DFT results

monoclinic Cu3AuAg6 [C2, No. 5] by MACE-MPA-0 (machine-learned potential) → Voigt–Reuss–Hill shear modulus 26.65 GPa, Hill Young's modulus E_H 73.22 GPa, max. Γ phonon freq. (computed cell) 175.2 cm-1, Poisson's ratio from the Hill-averaged bulk and shear moduli 0.373, v_L (polycrystal) 3.545 km s⁻¹, polycrystalline shear wave velocity 1.593 km s⁻¹